Computed values

Compound; System; Theory; Remark; d_min(Mo_ads···H_surf), nonbonded [angstrom]; Largest-magnitude change in Mo-Cl bond length on adsorption (signed) [angstrom]; Largest-magnitude change in Mo-O bond length on adsorption (signed) [angstrom]
MoO₂Cl₂ on the 2×1 reconstructed Si(100) surface terminated by one H per dimer atom; coverage 0.85 per nm², intact; r2SCAN+rVV10; at best metastable, as a reacted form is lower in r2SCAN+rVV10; 2.60; 0.014; 0.011